Simulation summary

Formula & Space group & System & Method & Remark & Isotropic hyperfine interaction with the ²⁹Si nucleus [MHz] & A$_{dip}$(²⁹Si) (A∥ = A$_{iso}$ + 2A_dip) [MHz] \\
\hline
diamond cubic silicon & - & S$_{\mathrm{Si}}$, charge +1, spin 1/2, about C3v symmetry, nucleus: Si with 4 Si at 2.36 to 2.37 Å, 8.06 Å from the atom with the most spin, mean of 3 alike & DD-PBE0 on HSE06 geometries & the isotropic part lacks core polarization & -11.7 & -0.36 \\
4H-silicon carbide & - & (O$_{\mathrm{C}}$–V$_{\mathrm{C}}$) defect complex, 4H polytype, charge -1, spin 1/2, on the hexagonal site of C and the quasi-cubic site of C, about Cs symmetry, nucleus: Si with 4 C at 1.88 to 1.92 Å, 4.15 Å from the atom with the most spin & DD-PBE0 on HSE06 geometries & the isotropic part lacks core polarization & -29.1 & -0.16 \\
beta-Si3N4 & P63/m & C on N's site next to P on Si's site, charge +1, spin 1/2, on the N site with 3 Si at a mean 1.73 Å, about Cs symmetry, nucleus: Si with 4 N at 1.73 to 1.75 Å, 3.4 Å from the atom with the most spin, mean of 2 alike & HSE & the isotropic part lacks core polarization & 2.34 & -0.48 \\